The recoil ejection of Si(CH3)2 from the surface of amorphous SiO2 with 4.1 Si-CH3 per nm² (center-of-mass impulse on Si(CH3)2 along the outward normal, with its Si atom 2.64 Å below the highest atom and 2 Si-O bonds to the substrate, cell area 1.45 nm², T = 0 K) was studied in r2SCAN molecular dynamics (remark: not checked against measurements; a learned potential made the glass), where its estimated residual outward kinetic energy of SiO(CH3)2 after escape, for a recoil energy of 15.83 eV equals 0.32 eV. Within LAK ΔSCF on r2SCAN geometries, an In atom (neighbours O at 2.00, 2.04, 2.23 and 2.39 Å; H at 1.81 Å; nearest metal Ga at 3.26 Å; 1.63 Å from the defect) at an O vacancy holding one H (charge -1; as H on metal; the missing O was bonded to 3 In; nearest metals In at 1.6 Å, In at 2.1 Å, Ga at 3.1 Å, In at 3.5 Å and In at 3.6 Å) in indium gallium oxide (amorphous, 1 In per 1 Ga) (remark: not checked against measurements; a learned potential made the glass; it may ionize in a larger cell; metals trap two of the electrons, and in HSE06 such forms are almost never as stable as charge +1; without the cell's charged background, about 0.2 eV higher per unit of positive charge) is found to have an In 3d core-level shift (CLS) from the mean In binding energy in the pristine film of -0.01 eV. the gas-phase dissociation Ti(NH2)3(NMe2)⁺ → Ti(NH2)2(NMe2)⁺ + NH2 was studied in ωB97M-V//ωB97X-D3(BJ) (remark: not checked against measurements), where its E_diss at 0 K equals 2.59 eV. Within DFT-r2SCAN, 3C-SiC (F-43m) containing 1.5×10²¹ cm⁻³ of substitutional P_C (3.12% of the C sublattice) (neutral dopants in a periodic supercell, undoped r2SCAN lattice parameters, without SOC) (remark: the same calculation in HSE06 missed its lab check) is found to have an optical effective mass for the same electron doping modeled by a rigid Fermi-level shift in the undoped host of 0.372 m₀ and an unscreened free-carrier plasma energy from rigid filling of the undoped host's conduction bands to the same electron concentration of 2.37 eV.